Simulation summary

A silicon dopant on an aluminum site (Si_Al) (next to 4 As) in monoclinic Ga2Al2SbAs3 in C2 (1 in 12) was studied in PBEsol, where its substitutional energy equals 1.71 eV.
A neutral vacant silicon site (Va_Si) (site 2 of 2) in orthorhombic HfTi7Si8 in Fmmm (32-atom cell) was studied in SCAN, where its density of states within about 0.4 eV of the Fermi energy equals 0.609 states/eV per atom.